First-principles data

crystal, space group, functional, remark, direct-transition absorption onset at α = 1 × 10⁴ cm⁻¹ [eV], calculated optical absorption onset relative to Eg [eV], direct-transition absorption onset at α = 10 × 10⁴ cm⁻¹ [eV], absorption coefficient at 589 nm from direct transitions [per μm], limiting efficiency of a 0.5-micrometre-thick solar cell based on the direct absorption spectrum [%]
CuSiO3, Pmma, r2SCAN+rVV10 shifted to the HSE06 gap, -, 4.51, 0.19, 4.71, 0.00, 0.0
Na5CoF8, Cmmm, r2SCAN+U shifted to the HSE06 gap, -, 4.55, 0.43, 5.13, 0.00, 0.0
C15H17N3O2, P21, r2SCAN+rVV10 shifted to the HSE06 gap, -, 4.34, 0.04, 4.45, 0.00, 0.0
BiPS4, P21/c, r2SCAN+rVV10 shifted to the HSE06 gap, -, 3.00, 0.25, 3.20, 0.00, 4.7
TlAl(CO3)2, R-3, r2SCAN shifted to the HSE06 gap, -, 5.54, 0.18, 5.57, 0.00, 0.0
LiFeAlH6, P63, r2SCAN shifted to the HSE06 gap, -, 3.77, 0.27, 4.44, 0.00, 0.6
RbSrZnCl5, C2/c, r2SCAN+rVV10 shifted to the HSE06 gap, -, 6.22, 0.06, 6.87, 0.00, 0.0
NaBrO2, P21/c, r2SCAN shifted to the HSE06 gap, -, 3.68, 0.04, 4.19, 0.00, 0.6
Cs4TiS4, P42/nmc, r2SCAN+rVV10 shifted to the HSE06 gap, -, 3.81, 0.15, 3.88, 0.00, 0.3
C24H18N4, P-1, r2SCAN+rVV10 shifted to the HSE06 gap, -, 3.50, 0.31, 3.72, 0.00, 1.2
CsRb3P2O7, C2/m, r2SCAN shifted to the HSE06 gap, -, 7.63, 1.38, 8.02, 0.00, 0.0
MgTeO3, Pnma, r2SCAN shifted to the HSE06 gap, -, 4.83, 0.08, 5.15, 0.00, 0.0
CdZnNi2F8, Cmmm, r2SCAN+U shifted to the HSE06 gap, -, 6.38, 0.99, 6.76, 0.00, 0.0
RbSb(SO4)F2, Pna21, r2SCAN shifted to the HSE06 gap, -, 6.41, 0.17, 6.43, 0.00, 0.0
smithsonite (ZnCO3), R-3c, r2SCAN shifted to the HSE06 gap, -, 6.85, 1.02, 7.27, 0.00, 0.0
CaCdSi2O6, P-1, r2SCAN shifted to the HSE06 gap, -, 5.98, 0.66, 6.86, 0.00, 0.0
Cs2SnGe3O9, P63/m, r2SCAN shifted to the HSE06 gap, -, 5.33, 0.63, 5.92, 0.00, 0.0
ScSbO4, C2/c, r2SCAN shifted to the HSE06 gap, -, 4.51, 0.16, 5.17, 0.00, 0.0
hexagonal BN, -, r2SCAN+rVV10 shifted to the HSE06 gap, -, 6.05, 0.53, 6.10, 0.00, 0.0
Na2UBr6, P-3m1, r2SCAN+U shifted to the HSE06 gap, -, 3.66, 0.75, 4.30, 0.00, 1.5
C4H7NO4, C2/c, r2SCAN+rVV10 shifted to the HSE06 gap, -, 6.69, 0.27, 7.42, 0.00, 0.0
KNa2TiF6, P1, r2SCAN+U shifted to the HSE06 gap, -, 7.95, 4.55, 8.31, 0.00, 0.1
C24H32CuN8O4S2, P-1, r2SCAN+rVV10 shifted to the HSE06 gap, -, 3.91, 0.22, 5.37, 0.00, 0.2
C14H13BN6ORuS, P-1, r2SCAN+rVV10 shifted to the HSE06 gap, -, 3.66, 0.03, 3.66, 0.00, 0.5
Pb3P6O6N8, P-3, r2SCAN shifted to the HSE06 gap + spin-orbit coupling, -, 4.19, 0.59, 4.70, 0.00, 0.1
Rb3Dy2TmS6, C2/m, r2SCAN+rVV10 shifted to the HSE06 gap, 4f levels left out, 3.91, 0.70, 3.97, 0.00, 0.1
In3ZrF7, P1, r2SCAN+rVV10 shifted to the HSE06 gap, -, 3.26, 0.53, 3.39, 0.00, 2.0
RbW2MoO8, P-3m1, r2SCAN+U shifted to the HSE06 gap, -, 2.98, 0.24, 3.25, 0.00, 4.2
BaMgSe2, Cmcm, r2SCAN+rVV10 shifted to the HSE06 gap, -, 3.65, 0.88, 4.31, 0.00, 1.1
CdNbO3F, P21/m, r2SCAN shifted to the HSE06 gap, -, 5.51, 0.18, 5.81, 0.00, 0.0
Na2Sr3PuO6, C2/m, r2SCAN shifted to the HSE06 gap, -, 3.52, 0.12, 5.61, 0.00, 0.6
C26H24Cl6Ga2P2, P-1, r2SCAN+rVV10 shifted to the HSE06 gap, -, 4.88, 0.03, 4.90, 0.00, 0.0